Within DFT-r2SCAN, MgNiSn2O6 (R3) (no spin) is found to have a total energy relative to the FM-initialised calculation of 1776 meV per Ni atom.

Within HSE06+BSE, cubic boron nitride (+1.2% shear strain between [110] and [001]) is found to have a 50th-percentile optical transition energy of 11.39 eV.

Pd5AuC2 (C2) was studied in HSE03, where its mean atomic volume equals 13.5 Å³/atom.

Within DFT-r2SCAN, tetragonal Pb$_{2}$LiCuS$_{2}$F$_{2}$ (P$\bar{4}$m2, #115) (-3.6% biaxial strain in the (001) plane, other dimensions held) is found to have a conduction-band effective mass of 0.42 m_0.

tetragonal Ni$_{5}$Au (P4/mmm, #123) was studied in revTPSS, where its magnetic moment per atom equals 0.49 Bohr magnetons per atom.

Within DFT-r2SCAN, cubic LiNbIrTl (F$\bar{4}$3m, #216) (remark: without LO-TO splitting) is found to have a top zone-centre optical mode of 379 cm-1.

Within DFT-r2SCAN, rhombohedral Ga$_{7}$N$_{2}$P$_{2}$As$_{3}$ (R3m, #160) (+2.4% shear strain between [0001] and [1-100]) is found to have an energy difference ΔE with respect to the unstrained lattice of 1.594 meV/atom and a tangential stress of 1.156 GPa.

Within DFT-r2SCAN, ScGa2AlN4 (Pmm2) is found to have a mean atomic volume of 11.9 Å³/atom.

Cu3Au-type Ni$_{3}$In (no spin) was studied in DFT-PBEsol, where its density of states within about 0.4 eV of the Fermi energy equals 1.300 states/eV per atom and its total energy relative to the FM-initialised calculation equals 4.93 meV per Ni atom.

Within DFT-HSE06, Cd2Zn2SeTe3 (P-4m2) is found to have an E$_{f}$ of -0.63 eV atom⁻¹.

orthorhombic TiV$_{2}$W (Immm, #71) was studied in DFT-HSE06, where its E$_{f}$ equals 0.04 eV atom⁻¹.

Within DFT-HSE06, CrSn2 (Fddd) is found to have a theoretical band gap E$_{g}$ of 0.00 eV.

Within HISS, orthorhombic Ag$_{2}$CoGeSe$_{4}$ (Pmn2$_{1}$, #31) (remark: not the ground state; doubtful) is found to have a theoretical band gap E$_{g}$ of 1.61 eV.

Experiment gives Ca2MnO4 (I4/mmm) an ordered moment of 2 μB (tetragonal, for Mn, 4.2 K). Ca2MnO4 (I4/mmm) was studied in r2SCAN+SOC (remark: not the ground state), where its maximum spin magnetic moment on a single atom equals 2.681 μ_B and its largest orbital moment magnitude on any atom equals 0.020 μ_B.

rhombohedral zinc indium selenide (ZnIn$_{2}$Se$_{4}$) (R3m, #160) was studied in vdW-DF3-opt2 (remark: doubtful: it includes the strain energy of another functional's geometry), where its E$_{f}$ equals -0.49 eV atom⁻¹.

Hf5Au3 (P4/mmm) was studied in DFT-PBEsol, where its theoretical band gap E$_{g}$ equals 0.00 eV.